r2SCAN+rVV10 gives Mo3S4SeTe (Cm) (remark: doubtful: it includes the strain energy of another functional's geometry) a formation energy per atom of -0.87 eV atom⁻¹.
PBEsol gives TaNb2N3 (010) (Cm, #8) (t_film = 5.9 Å) a surface energy σ of 3.24 J/m^2.
PBE+D3 predicts that aragonite-type strontium carbonate (010) (t_film = 10.3 Å) has an IP of 5.99 eV.
WC predicts that GaAl2P3 (010) (Imm2, #44) (t_film = 5.8 Å) (remark: doubtful: it includes the strain energy of another functional's geometry) has a surface energy σ of 1.07 J/m^2.
PBE predicts that scandium niobate (C2/c, #15) has a Voigt–Reuss–Hill shear modulus of 48.05 GPa, an E_Hill of 129.9 GPa, a Γ-point frequency of the computational cell's topmost phonon branch of 783.7 cm-1, a Poisson's ratio (Hill) of 0.352, a v_L (polycrystal) of 6.507 km/s and a transverse elastic wave velocity in the polycrystal of 3.112 km/s.
PBE+D3(BJ) predicts that a freestanding sheet of Sn5S9Se (Cm, #8) (2L) has a directionally averaged hole effective mass (harmonic mean) of 0.461 m0.
PET-OMAD-S+D3(BJ) (machine-learned potential) gives BiSbSe3 (R3m, #160) an incompressibility of 49 GPa.
optB86b-vdW gives the (100) surface of Sc4AlN5 (C2/m) (9.0 Å film) a work function Φ of 3.62 eV.
PBE0@PBE gives the (010) surface of GeSiO4 (Cmmm) (15.3 Å film) a calculated E_g^dir of 4.987 eV.
PBE predicts that C at a substitutional site (C_Co) in fcc cobalt (1/27 substitution) has a D(E) averaged from about 0.4 eV below to about 0.4 eV above E_F of 1.122 states/eV per atom, an electron spin polarization in an energy window around E_F of -62.68 %, a M_tot per cell of 40.14 μ_B and a maximum spin magnetic moment on a single atom of 1.712 μ_B.
PBE gives Y3Ag3Pb2Si (P-62m, #189) a ΔH_mix relative to YAgPb (P-62m) and YAgSi (P-62m) of 37.3 meV/atom.
PBEsol gives HfSiC2 (11-20) (P3m1, #156) (t_film = 5.0 Å) a surface energy σ of 1.87 J/m^2.